Computed values

| Formula | Space group | Case | Theory | Remark | Result | expt. |
|---|---|---|---|---|---|---|
| BiNbO4 | C2/c | +1% biaxial strain in the (001) plane | HSE06+BSE | - | lowest direct exciton binding energy 0.346 eV; E$_{X}$ (lowest bright state) 3.603 eV; index of refraction at 589 nm (excitons included) 2.602 | - |
| antifluorite Li$_{2}$O | - | (110) in-plane biaxial strain of +1.6% | HSE06+BSE | - | lowest direct exciton binding energy 0.939 eV; E$_{X}$ (lowest bright state) 5.992 eV; index of refraction at 589 nm (excitons included) 1.817 | unstrained Li2O (Fm-3m): refractive index = 1.64 (at 590 nm) |
| rhombohedral LuCoH$_{6}$ | R-3m, #166 | - | HSE06+BSE | doubtful | lowest direct exciton binding energy 0.484 eV | - |
| monoclinic SiO$_{2}$ | P2$_{1}$, #4 | - | HSE06+BSE | - | lowest direct exciton binding energy 1.316 eV; index of refraction at 589 nm (excitons included) 1.538 | SiO2 (amorphous, fused silica): refractive index = 1.45 (visible); SiO2 (α-quartz, P3121): exciton binding energy = 0.6 eV (single crystal, approximate, absorption edge minus first exciton peak) |
| CsHO | Cmc21 | - | G0W0+BSE | - | lowest direct exciton binding energy 0.655 eV; index of refraction at 589 nm (excitons included) 1.718 | - |
| monoclinic InSbF$_{6}$ | C2/m, #12 | - | HSE06+BSE | - | lowest direct exciton binding energy 0.930 eV; E$_{X}$ (lowest bright state) 3.842 eV; index of refraction at 589 nm (excitons included) 1.831 | - |
| Sr2Zn2OSe2F2 | I4/mmm | - | HSE06+BSE | - | lowest direct exciton binding energy 0.489 eV; index of refraction at 589 nm (excitons included) 2.358 | - |
| tetragonal Sr$_{2}$AlO$_{3}$H | I4mm, #107 | (110) in-plane biaxial strain of +3% | HSE06+BSE | - | lowest direct exciton binding energy 0.649 eV; E$_{X}$ (lowest bright state) 4.989 eV; index of refraction at 589 nm (excitons included) 2.019 | - |